Calculated properties

With rev-vdW-DF2, we obtain for CH2CCHC* on Si-terminated HfSi(210) (cell axes b < c < a) a net Bader charge on the adsorbate of -2.49 e, a work function change on adsorption (one adsorbate per 1.07 nm²) of 0.05 eV and a highest harmonic wavenumber of the adsorbate of 3027 cm-1. Calculations on the aqueous cleavage of the Zn-O bond of Zn(OH)(H2O)2-OZn(OH)(H2O)2 (a cluster model of an oxide of In, Ga, Zn or Sn, such as IGZO or ITO) by acid hydrolysis with H3O⁺ (hydrolytic pathway, 1 M etchant, 3 added explicit waters) with ωB97M-V/C-PCM//B3LYP-D4 (remark: this method missed its lab check; the metal has fewer neighbors than in many solids, so may react far more easily than its film; the metal may hold too few waters; ωB97M-V's barriers on metals are below measured ones; forms with a further bridge, which can be much lower, were left out) yield a Gibbs energy barrier at 25 °C (largest rise from the reactants or any minimum reached first) of 33.4 kJ/mol and a log10 of the Eyring rate per bond in s⁻¹ (25 °C, 1 mol/L of etchant) of 6.9. Calculations on the band of the rock of CH3 bonded to N (mixed with the antisymmetric deformation of CH3 bonded to N; the highest in wavenumber of 3 such; 2 modes per cell) at the reacting site after the step O-Mo(NMe2)3* → O-MoH(NMe2)2* + MeN=CH2 (earlier: Mo(NMe2)4 binds at O-H and loses NMe2 as HNMe2) on α-cristobalite SiO2(101) surface with 4.9 single silanol groups per nm² (in-plane cell area of 1.6 nm²) with GGA-PBEsol (remark: not checked against measurements; the product may have lower forms) yield an infrared intensity (per cell, field normal to the surface) of 6.2 km/mol. Calculations on the reaction MoO2(acac)2* → MoO2(acac)* + acac* on Mo(110) precovered with 9.1 NH per nm² (1.75 nm² cell, acac: acetylacetonate) with harmonic transition-state theory on RPBE//rev-vdW-DF2 (remark: the layer has a lower arrangement that the search missed; the barrier may be too high, as the path starts above the reactants' lowest state; the layer rearranges into a higher form than its reference, and a lower one may exist; any barrier to entering the layer is left out; only an estimate, as no saddle converged; may be too fast, as any rise to the separated fragments isn't counted) yield a log10 of the reaction probability per collision from the gas (300 °C, if the layer doesn't block it) of -20.3. With r2SCAN meta-GGA, we obtain for a nearest-neighbor As(Ge)–Si(Ge) pair in argutite (GeO2) (charge +1, atom: As with 6 O at 1.83 to 1.86 Å, part of the defect) a Bader charge of As (ground state) of 2.79 e. Calculations on a Zn atom (bonded to 4 O; 3.66 Å from the defect) at an O vacancy with two H 3.6 and 3.9 Å away (charge +2; as one H on metal and a hydroxyl; the missing O was bonded to 1 In and 3 Zn; the metals nearest to the vacant site are Zn at 1.7 Å, Zn at 2.2 Å, Zn at 2.2 Å, In at 2.5 Å and Zn at 3.0 Å) in amorphous InGaZnO_x (In/Ga/Zn molar ratio 2/1/3) with r2SCAN meta-GGA (remark: such values missed their lab check; a learned potential made the glass) yield a quadrupole coupling C_Q of ⁶⁷Zn of 29.3 MHz and a field-gradient asymmetry η of 0.73. Calculations on the aqueous cleavage of the Ta-O bond of TaO(OH)2-OTaO(OH)2 (a cluster model of Ta2O5) by Cl⁻ (3 further explicit waters, etchant at 1 mol/L, an alternative to the lowest path found, a path on which the metal first binds the new group) with ωB97M-V/C-PCM//B3LYP-D4 (remark: this method missed its lab check; the metal has fewer neighbors than in many solids, so may react far more easily than its film; the metal may hold too few waters; ωB97M-V's barriers on metals are below measured ones; forms with a further bridge, which can be much lower, were left out) yield a Gibbs energy barrier at 25 °C (largest rise from the reactants or any minimum reached first) of 77.5 kJ/mol. With r2SCAN meta-GGA, we obtain for interstitial Cl in ZrB2 (P6/mmm) (most stable site, Cl next to 2 B) a Bader charge of Cl of -1.46 e and a Bader volume of Cl of 13.6 Å³. With GGA-PBEsol, we obtain for NiSi (MnP-type), (101) twin boundary, Mo on Si site (one solute per 1.01 nm² of boundary area) (remark: not checked against measurements) a segregation energy from a substitutional site in bulk NiSi (negative if bound) (most stable site) of -1.19 eV. With RPBE//r²SCAN+rVV10, we obtain for the reaction Zr(NH3)* + NH3(g) → Zr(NH3)2* at a top Zr atom (originally bonded to 6 F; already out on the surface, 6.4 Å from its lattice site) on fluorinated monoclinic ZrO2(-111), with 18.0 F per nm² (in a rebuilt form of the surface, 1.33 nm² cell) (remark: not checked against measurements; includes a rearrangement of the surface; the last uptake includes an O atom's return to its site; the surface has many rebuilt forms, and lower ones may exist; the surface is metastable, as it has a lower form) a reaction energy of the ligand's uptake of -1.57 eV. Calculations on SiH3(NMe2) adsorbed on Cu(100), with half a layer of Cl in fourfold hollows (c(2×2)) (coverage 0.99 per nm², intact) with rev-vdW-DF2 (remark: not checked against measurements) yield an adsorption energy (negative if bound) of -0.36 eV. With GGA-PBEsol, we obtain for diffusion of the O self-interstitial along the (10-14) twin boundary in corundum Al2O3 (with charge 0) (remark: the same calculation in r2SCAN missed its lab check) a migration barrier (along [-12-10]) of 1.63 eV, a migration barrier (along [-2021]) of 1.53 eV, a migration barrier in the easiest direction minus the bulk's of 0.42 eV and a migration barrier in the easiest direction minus the bulk's, plus the segregation energy of -1.42 eV. With r²SCAN molecular dynamics, we obtain for the Te recoil in Sb2Te3 (tetradymite, 3 × Sb coordination, 140-atom box at 0 K, r2SCAN+rVV10 equilibrium lattice, recoil about 3° off [000-1] and 121° off a bond, impact parameter 2.2 Å to the Sb atom 4.8 Å downstream, one 10.9 eV trajectory) a kinetic energy of the struck atom (at 7.97 fs) of 10.68 eV, a kinetic energy of the struck atom (at 10.77 fs) of 10.53 eV, a kinetic energy of the struck atom (at 16.43 fs) of 10.14 eV, a kinetic energy of the struck atom (at 25.15 fs) of 9.44 eV, a kinetic energy of the struck atom (at 37.32 fs) of 8.30 eV and a kinetic energy of the struck atom (at 54.02 fs) of 6.26 eV. Calculations on the band of the bend of OH bonded to In and Zn (the higher in wavenumber of 2 such; one mode per cell) at the reacting site before the step O-H* + AlMe3 → O-AlMe2* + CH4 on OH-terminated amorphous InGaZnO4 (6.9 OH nm⁻²) (in-plane cell area of 1.2 nm²) with r²SCAN+rVV10 (remark: such values missed their lab check in r2SCAN+rVV10; one small patch, and a learned potential made the glass) yield a harmonic wavenumber of 862 cm-1 and a harmonic wavenumber with D in place of H of 641 cm-1. With HSE06 hybrid DFT, we obtain for F-doped amorphous In-Zn-O (one F_O, In:Zn = 1:1) (remark: a learned potential made the glass; not checked against measurements) a standard deviation over sites of the reaction energy of filling the O vacancy (from ½F2, charge +2 when empty and +1 when filled, Fermi level at the conduction band minimum) of 0.38 eV. With ωB97M-V/SMD//B3LYP-D4 with 12 explicit outer waters and a learned potential's vibrations, we obtain for the aqueous conversion of [Cr(C2H8N2)2(H2O)2]³⁺ (octahedral, quartet, ligand bound by 4 amine N) to [Cr(C2H9N2)2(OH)2(H2O)2]³⁺ (octahedral, quartet, ligand bound by 2 amine N, protonated at amine N ×2) (balanced by liquid water; ligand, in any protonation state: ethylenediamine) (remark: not checked against measurements; unsure by about 10 kJ/mol) a standard Gibbs energy change at 25 °C of 9.0 kJ/mol. With rev-vdW-DF2, we obtain for Cl_ad on the Si-terminated TaSi2(10-12) slab already carrying 7.9 Br adatoms per nm² (in-plane cell area 1.53 nm²) (remark: the surface itself rearranges; the layer rearranges into a lower form than its reference; may include a further rebuilding of the surface) a shortest bond from adsorbate Cl to surface Si of 2.17 Å and a shortest bond from adsorbate Cl to surface Ta of 2.64 Å. Calculations on a shorted FeCAP made of (001)-oriented Pca21 Hf0.5Zr0.5O2 and (111)-oriented, tantalum-terminated TaN electrodes (t = 8 cation layers, ordered alloy, B1 TaN strain-matched to the film, abrupt monodomain model, P = 0 for cubic fluorite, 1/2 excess O per outermost cation at the top interface, P pointing from bottom to top) with RPBE on r²SCAN+rVV10 geometries (remark: not checked against measurements; an electrode reconstructed; an electrode reconstructed in the reference capacitor) yield a shift of the top interface's electron barrier from the stoichiometric interface's of -0.68 eV. Calculations on zinc on the hafnium site near the interface of a-HfO2 on a-InGaZnO4 (distance to interface 2 = 0.5 Å, in a-HfO2, O coordination number 8) with HSE06 hybrid DFT (remark: one site in one model; includes a wider rearrangement of the stack; involves a charge at which the stack's own anions bond to each other; not converged with the cell's size; this method missed its lab check; includes rebonding) yield a mass-weighted displacement ΔQ between the charge states (+2/0) of 28.7 amu^½ Å. Calculations on the reaction O-H* + Zr(NMe2)4 → O-Zr(NMe2)3* + HNMe2 (first ligand exchange) on m-ZrO2(-111) carrying 2.3 terminal OH/nm², 2.3 bridging OH/nm² and 2.3 H2O/nm² (A = 1.33 nm² per surface cell) with rev-vdW-DF2//r²SCAN+rVV10 (remark: r2SCAN+rVV10 missed its lab check on barriers; a barrierless path may exist; a lower path may exist; includes a rearrangement after desorption; other bonds change too) yield an overall barrier (largest rise from any state to a later one, desorption included) of 0.01 eV. With r²SCAN+rVV10, we obtain for Rh on Zn's site in MgZnSe2 (P-4m2) (an ordered alloy) (remark: the spin is unsure) a local moment on the Rh atom (charge 0, in its PAW sphere) of 1.91 μB and a local moment on the Rh atom (charge -1, in its PAW sphere) of 1.44 μB. Calculations on the reaction Si-O + HBr → Si-Br + H-O of one molecule with one Si-O bond in a-SiOCN containing 11 at.% H (Si40O40N18C10H14 cell) (one typical scissile bond of 1.61 Å, first coordination shell of the attacked Si: 2 O, 1 N, 1 C, of the leaving O: 2 Si subtending 152°) with PBE0-D3(BJ) on r²SCAN+rVV10 geometries (remark: the glass is a bond-switching model; the attacked bond doesn't fully break) yield a theoretical gap of the cell at Γ (at the transition state) of 5.32 eV and a theoretical gap of the cell at Γ (in the product) of 5.58 eV. With HSE06 on r²SCAN geometries, we obtain for GaN (space group P63mc) doped with 1.2×10²¹ cm⁻³ Hg (2.78% of the Ga sublattice) (periodic charge-neutral doping, pristine r2SCAN lattice constants, SOC not included) (remark: not checked against measurements; the valence band edge is ill-defined) a shift on doping of the lowest level into which the valence band edge splits (minority spin) of -0.132 eV, a spectral weight of the lowest level into which the valence band edge splits (minority spin) of 71 %, a shift on doping of the second-lowest level into which the valence band edge splits (minority spin) of 0.797 eV and a spectral weight of the second-lowest level into which the valence band edge splits (minority spin) of 24 %. With LAK on r²SCAN geometries, we obtain for bulk GaP (F-43m) in which 3.12% of the phosphorus sites are occupied by germanium (impurity density 7.7×10²⁰ cm⁻³) (periodic charge-neutral doping, pristine r2SCAN lattice constants, SOC not included) (remark: not checked against measurements) a Fermi level below the valence band edge (undoped host with as many holes in jellium) of 0.207 eV. Calculations on Hf(Au) in AuAl2 (Fm-3m) (element-rich limits at μi = μi(pure element) or where a vacancy formation energy reaches zero, other compounds neglected) with optB86b-vdW on r²SCAN geometries (remark: not checked against measurements) yield a solution energy (Au-rich, Hf from bulk Hf) of 3.62 eV and a solution energy (Al-rich, Hf from bulk Hf) of 2.30 eV. Calculations on a Ga atom (bonded to 4 O; 3.93 Å from the defect) at interstitial H (charge -1; as a hydroxyl; nearest metals Ga at 2.4 Å, Ga at 2.5 Å, Ga at 2.5 Å, Ga at 2.7 Å and Ga at 2.9 Å) in amorphous oxide of Ga and Zn in the atomic ratio 5:1 with r2SCAN meta-GGA (remark: not checked against measurements; a learned potential made the glass; metals trap two of the electrons; includes a lasting rearrangement of the glass; without the cell's charged background, about 0.2 eV higher per unit of positive charge; with the core hole its sign may differ) yield an initial-state Ga 1s binding-energy shift (relative to its element's mean in the defect-free film) of -0.27 eV and an initial-state Ga 1s binding-energy shift (relative to the same atom without the defect) of -0.09 eV. Calculations on a Cl atom (bonded to 2 Ga of the surface) of reacted HfCl4 (split into Cl3Hf (on F and Ga) and Cl (on Ga)) on fluorinated β-Ga2O3(010), with 2.9 terminal F and 8.7 bridging F per nm² (coverage 0.73 per nm²) with PBEsol ΔSCF on r²SCAN+rVV10 geometries (remark: not checked against measurements; the surface is metastable, as it has a lower form; other products may be lower) yield a core-level Cl 2p3/2 binding-energy shift (relative to Cl bonded to Hf in gaseous HfCl4) of -0.20 eV. With HSE06 hybrid DFT, we obtain for a nearest-neighbor N(O)–N(O) pair in rutile SnO2 (P42/mnm) (charge 0, spin 1, about C2h symmetry, nucleus: O with 3 Sn at 2.06 to 2.07 Å, 2.93 Å from the atom with the most spin, mean of 4 alike) an isotropic ¹⁷O hyperfine coupling a of -1.31 MHz, an axial ¹⁷O hyperfine coupling b (A∥ = a + 2b) of -1.24 MHz, a quadrupole coupling eQVzz/h of ¹⁷O of 6.49 MHz, a field-gradient asymmetry η of 0.08, a net spin on the atom (in its Voronoi cell) of 0.012 electrons and a net p spin on the atom (in its PAW sphere) of 0.010 electrons. Calculations on As≡Si3 in place of •C≡Si3 near the {0001} 4H-SiC–SiO2 interface (depth 0.9 Å in the 4H-SiC, SiO2 on C-face (000-1), interface 2) with HSE06 hybrid DFT (remark: one site in one model; this method missed its lab check) yield an isotropic As-75 hyperfine coupling of the atom with the most spin (charge state +1) of 22.4 MHz. Calculations on the abstraction reaction B(CH3)3 + F → B(CH2)(CH3)2 + HF in the gas phase with r²SCAN-D4//ωB97X-D3(BJ) yield a reaction enthalpy at 298 K of -169.2 kJ/mol. With optB86b-vdW, we obtain for SnSSe/ZrS2 heterobilayer (top/bottom) in AbC/AcB stacking, upper layer Se-Sn-S bottom to top (anion positions in capital letters, lowest plane first, strained to remove the lattice mismatch) (remark: not checked against measurements; sensitive to the choice of valence shells) an interlayer spacing between the facing atomic planes of 2.996 Å. Calculations on a single Ir adatom at a B step (with a triangular microfacet), with Sn in every second site of its edge, of Ir(111) with transition-state theory on PBEsol with r²SCAN+rVV10's prefactor (remark: the same calculation in r2SCAN+rVV10 missed its lab check on barriers; the adatom is metastable, as it's lower once it enters or rearranges the surface; the added element's arrangement is assumed) yield a rate per path of hopping on the terrace (25 °C) of 5.6e+06 s⁻¹, a rate per path of hopping on the terrace (100 °C) of 7.4e+07 s⁻¹, a rate per path of hopping on the terrace (250 °C) of 1.4e+09 s⁻¹ and a rate per path of hopping on the terrace (400 °C) of 7.2e+09 s⁻¹.